| Compound | Case | Theory | Remark | Result |
|---|---|---|---|---|
| a-HfO2 (6.7 OH/nm²) | tetrakis(dimethylamido)hafnium adsorbed on a full inhibitor layer of 1-hexyne (bound by BuCCH + OH* → C6H9* + H2O; 5.0 per nm²), less one molecule per cell,, 1.19 nm² slab cell, gas phase at 10 Pa | transition-state theory on optB88-vdW//r²SCAN+rVV10 | not checked against measurements; one patch of a glass that a learned potential made; with estimated vibrations | log10 of the equilibrium fractional coverage by the intact molecule, ignoring reactions (250 °C) -5.1 |
| amorphous WO3 with 4.1 OH per nm² (a model of tungsten's native oxide), carrying the product of O-H* + Ru(acac)3 → O-Ru(acac)2* + Hacac | H2 adsorbed, 1.46 nm² cell, gas at 10 Pa | transition-state theory on r²SCAN+rVV10 | not checked against measurements; one patch of a glass that a learned potential made; the precursor's own reaction is doubtful | log10 of the equilibrium fractional coverage by the intact molecule, ignoring reactions (250 °C) -8.0 |
| clean TiN(100) surface | H2 adsorbed on a full inhibitor layer of butanal (bound by butanal → C4H7O* + ½ H2; 5.6 per nm²), 1.78 nm² slab cell, gas phase at 10 Pa | transition-state theory on rev-vdW-DF2//r²SCAN+rVV10 | r2SCAN+rVV10 missed its lab check on layers' densities and losses | log10 of the equilibrium fractional coverage by the intact molecule, ignoring reactions (250 °C) -10.4 |
| clean Ir(111) | MoCl5 adsorbed on a full inhibitor layer of (dimethylamino)trimethylsilane (bound by SiMe3(NMe2) → SiC5H14N* + ½ H2; 1.9 per nm²), less one molecule per cell,, 1.59 nm² slab cell, gas phase at 10 Pa | transition-state theory on r²SCAN+rVV10 | not checked against measurements; with estimated vibrations | log10 of the equilibrium fractional coverage by the intact molecule, ignoring reactions (400 °C) 0.0 |
| Ru(0001), with a quarter layer of O in hcp hollows (2×2) | MoCl5 adsorbed on a full inhibitor layer of (dimethylamino)trimethylsilane (bound by SiMe3(NMe2) → SiC3H9* + C2H6N*; 1.1 per nm²), less one molecule per cell,, 1.76 nm² cell, gas at 10 Pa | transition-state theory on r²SCAN+rVV10 | not checked against measurements; with estimated vibrations | log10 of the equilibrium fractional coverage by the intact molecule, ignoring reactions (400 °C) 0.0 |
| clean W(110) | triisobutylaluminium adsorbed on a full inhibitor layer of (dimethylamino)trimethylsilane (bound by SiMe3(NMe2) → SiC5H14N* + ½ H2; 2.0 per nm²), less one molecule per cell,, 1.48 nm² slab cell, gas phase at 10 Pa | transition-state theory on optB88-vdW//r²SCAN+rVV10 | not checked against measurements; with estimated vibrations | log10 of the equilibrium fractional coverage by the intact molecule, ignoring reactions (250 °C) 0.0 |
| bare Pt(111) | HfCl4 adsorbed on a full inhibitor layer of butylphosphonic acid (bound by BuPO3H2 → PC4H10O3* + ½ H2; 4.8 per nm²), 1.67 nm² cell, gas at 10 Pa | transition-state theory on rev-vdW-DF2//r²SCAN+rVV10 | not checked against measurements; with estimated vibrations | log10 of the equilibrium fractional coverage by the intact molecule, ignoring reactions (250 °C) -6.8 |
| OH-terminated disordered RuO2 layer on Ru(0001) at 3.8 OH/nm², modelling native ruthenium oxide | tetrakis(dimethylamido)titanium adsorbed, 1.57 nm² slab cell, gas phase at 10 Pa | transition-state theory on rev-vdW-DF2//r²SCAN+rVV10 | not checked against measurements; includes a change of the surface's moments; includes a rearrangement of the surface; its electronic state is in doubt; one patch of a glass that a learned potential made | log10 of the equilibrium fractional coverage by the intact molecule, ignoring reactions (250 °C) 0.0 |
| amorphous SiO2 with 4.1 OH per nm² | Si(NCO)4 adsorbed on a full inhibitor layer of (dimethylamino)trimethylsilane (bound by SiMe3(NMe2) + H* → SiC3H9* + C2H7N; 2.8 per nm²), less one molecule per cell,, 1.45 nm² cell, gas at 10 Pa | transition-state theory on HSE06-D3(BJ)//r²SCAN+rVV10 | not checked against measurements; one patch of a glass that a learned potential made; the slab has a lower form; with estimated vibrations | log10 of the equilibrium fractional coverage by the intact molecule, ignoring reactions (250 °C) -5.8 |
| wurtzite-type CoO(0001) surface with a bridging OH coverage of 5.7 nm⁻² (model of the native oxide of Co) | H2O adsorbed on a full inhibitor layer of butanethiol (bound by BuSH + OH* → C4H9S* + H2O; 5.7 per nm²), 1.40 nm² slab cell, gas phase at 10 Pa | transition-state theory on rev-vdW-DF2//r²SCAN+rVV10 | r2SCAN+rVV10 missed its lab check on layers' densities and losses; includes a rearrangement of the surface; may be too slow, as its settled product isn't used; this method nearly closes the oxide's gap | log10 of the equilibrium fractional coverage by the intact molecule, ignoring reactions (250 °C) -14.1 |
| clean Cu(111) | SiH3(NSi2H6) adsorbed on a full inhibitor layer of butanethiol (bound by BuSH → C4H9S* + ½ H2; 6.1 per nm²), 1.48 nm² slab cell, gas phase at 10 Pa | transition-state theory on optB88-vdW//r²SCAN+rVV10 | not checked against measurements; with estimated vibrations | log10 of the equilibrium fractional coverage by the intact molecule, ignoring reactions (250 °C) -8.1 |
| clean Rh(111) | HfCl4 adsorbed on a full inhibitor layer of butanethiol (bound by BuSH → C4H9S* + ½ H2; 7.0 per nm²), 0.99 nm² slab cell, gas phase at 10 Pa | transition-state theory on rev-vdW-DF2//r²SCAN+rVV10 | not checked against measurements; its electronic state is in doubt; r2SCAN+rVV10's magnetism here may be an artefact; with estimated vibrations | log10 of the equilibrium fractional coverage by the intact molecule, ignoring reactions (250 °C) -11.4 |
| non-crystalline Si3N4 with 4.3 surface NH2 and 4.3 surface NH per square nanometer | HfCl4 adsorbed on a full inhibitor layer of octylphosphonic acid (bound by OctPO3H2 + NH2* → PC8H18O3* + NH3; 4.3 per nm²), less one molecule per cell,, 1.16 nm² slab cell, gas phase at 10 Pa | transition-state theory on optB88-vdW//r²SCAN+rVV10 | not checked against measurements; one patch of a glass that a learned potential made; the reference layer relaxed to a lower form; the slab has a lower form; with estimated vibrations | log10 of the equilibrium fractional coverage by the intact molecule, ignoring reactions (250 °C) -8.7 |
| Cu2O(100) with 5.6 bridging OH per nm² (a model of copper's native oxide), carrying the product of O-H* + Ru(acac)2(CO)2 → O-Ru(acac)(CO)2* + Hacac | H2 adsorbed, 1.43 nm² slab cell, gas phase at 10 Pa | transition-state theory on optB88-vdW//r²SCAN+rVV10 | not checked against measurements; the precursor's own reaction is doubtful; the reference surface relaxed to a lower form | log10 of the equilibrium fractional coverage by the intact molecule, ignoring reactions (250 °C) -6.3 |
| Ge(100)-(2×1) with H-Ge-Ge-H surface dimers (one H per dimer atom) | SiCl4 adsorbed, 1.28 nm² slab cell, gas phase at 10 Pa | transition-state theory on optB88-vdW//r²SCAN+rVV10 | not checked against measurements | log10 of the equilibrium fractional coverage by the intact molecule, ignoring reactions (250 °C) -8.3 |
| (2×1)-reconstructed Si0.5Ge0.5(100) with each dimer atom capped by one Cl | GeCl4 adsorbed, 1.22 nm² slab cell, gas phase at 10 Pa | transition-state theory on HSE06-D3(BJ)//r²SCAN+rVV10 | not checked against measurements; one random arrangement of the alloy | log10 of the equilibrium fractional coverage by the intact molecule, ignoring reactions (250 °C) -9.0 |